LiBa3Ru2O9 in Cmcm, (001) surface, ending in Li over BaO3, from the bulk band edges by r2SCAN => ionisation energy 3.96 eV
La₅Sn₃ in I4/mcm, tetragonal, (2 1 1)-oriented surface, La-terminated, with La beneath by r2SCAN => site-projected magnetic moment of the outermost La atoms 0.33 Bohr magnetons
wurtzite BP in P6₃mc, hexagonal, neutral phosphorus-site vacancy (VP), P-rich by r2SCAN => formation enthalpy 5.96 eV
Ba2Ir3O10 in C2/m, (001) surface, ending in half a plane of O over IrO2 by r2SCAN => surface relaxation Δz of the outer O atoms (relative to the slab center, outward positive) -0.16 Å
SnNb(PO4)3 in R3c, (11-20) surface, ending in 4 O over P and 2 P, from the bulk band edges by r2SCAN => ionisation energy 10.81 eV
LaCuW₂O₈ in P1̄, triclinic, neutral oxygen-site vacancy (VO), 2i site at (0.48, 0.83, 0.01), O-rich conditions by r2SCAN => formation enthalpy 4.67 eV
RbVP2S7 in C2, (10-1) surface, ending in P over S by r²SCAN+rVV10 => surface relaxation Δz of the outer P atoms (relative to the slab center, outward positive) 0.23 Å
Na₂O₂·8H₂O in C2/c, monoclinic, (1 0 0)-oriented surface, H-terminated, with O beneath, from the bulk band edges by HSE06 => ionisation energy 5.52 eV